Calculated properties

compound, symmetry, system, functional, remark, result
YPtAl, P6̄2m, on the lattice of YPtIn, WC, -, density of states within about 0.2 eV of the Fermi energy 0.714 states/eV per atom
CoZnO₂, P3m1, -2% biaxial strain in the (0001) plane, DFT (PBEsol), "not the ground state; doubtful: the average over energy may be far from the value at the Fermi level itself, and can even change the other way", density of states within about 0.2 eV of the Fermi energy 0.510 states/eV per atom
AgAuPb4, I422, -, DFT (PBEsol), -, density of states within about 0.2 eV of the Fermi energy 0.383 states/eV per atom
BiSe (bismuth monoselenide), Fm3̄m, at 2 GPa, DFT (PBE), -, density of states within about 0.2 eV of the Fermi energy 0.733 states/eV per atom; average vF 9.730 10⁵ m/s
TiAl₅, C2/m, on the lattice of NiAl5, LDA (VWN), -, density of states within about 0.2 eV of the Fermi energy 0.491 states/eV per atom
Zr₂VN₃, P3̄m1, -, MS2, doubtful, density of states within about 0.2 eV of the Fermi energy 0.512 states/eV per atom
TiNi (nitinol), P6̄m2, on the lattice of TiCu, DFT (PBE), -, density of states within about 0.2 eV of the Fermi energy 1.730 states/eV per atom; average vF 2.306 10⁵ m/s; largest atomic spin magnetic moment 0.001 Bohr magnetons
LiAgSn₂, P3̄m1, on the lattice of LiCuSn2, DFT (PBEsol), -, density of states within about 0.2 eV of the Fermi energy 0.397 states/eV per atom; average vF 10.06 10⁵ m/s
layered perovskite Sr2RuO4, I4/mmm, -0.8% biaxial strain in the (001) plane, DFT (PBE), -, density of states within about 0.2 eV of the Fermi energy 0.463 states/eV per atom; spin polarisation in the vicinity of the Fermi level 10.05 %; largest atomic spin magnetic moment 0.150 Bohr magnetons; strain energy 1.691 meV per atom; mean in-plane stress (negative in compression) -2.577 GPa
ZrSi (zirconium monosilicide), Cmmm, on the lattice of TiSi, DFT (PBE), -, density of states within about 0.2 eV of the Fermi energy 0.342 states/eV per atom
MgCd₂, C2/m, -, DFT (PBEsol), -, density of states within about 0.2 eV of the Fermi energy 0.280 states/eV per atom
HfSiTe (hafnium silicon telluride), P4/nmm, -, LDA (VWN), doubtful, density of states within about 0.2 eV of the Fermi energy 0.142 states/eV per atom
Pd₂GeAl, C222, on the lattice of Pd2GeSi, DFT (PBEsol), -, density of states within about 0.2 eV of the Fermi energy 0.458 states/eV per atom; average vF 5.750 10⁵ m/s
NiSbSe4, P2/m, -, DFT (PBEsol), -, density of states within about 0.2 eV of the Fermi energy 0.481 states/eV per atom
Co₄InGe, P6̄m2, -, DFT (PBE), -, density of states within about 0.2 eV of the Fermi energy 1.746 states/eV per atom; spin polarisation in the vicinity of the Fermi level -64.64 %; largest atomic spin magnetic moment 1.325 Bohr magnetons
PdNiGe₂, Pmn2₁, +1.2% uniaxial strain along [010], DFT (PBE), -, density of states within about 0.2 eV of the Fermi energy 0.310 states/eV per atom